First-principles data

compound	space group	theory	result
MgAl$_2$B$_{28}$	P1	r²SCAN	d$_{NN}$(B–B) 1.72 Å; shortest Al–B bond length 2.03 Å; shortest Mg–B bond length 2.33 Å
AcScGa$_2$O$_6$	R$\bar{3}$	r²SCAN	shortest Ga–O bond length 1.92 Å; shortest Sc–O bond length 2.11 Å; shortest Ac–O bond length 2.52 Å